Task: estimate the r2SCAN result for FeNi2 in P-3m1.
Answer: atomic volume 10.9 Å3/atom

Q: What does r²SCAN+rVV10 give for O6RaSrTi2 in Pm-3m?
A: The atomic volume is 12.5 Å3/atom.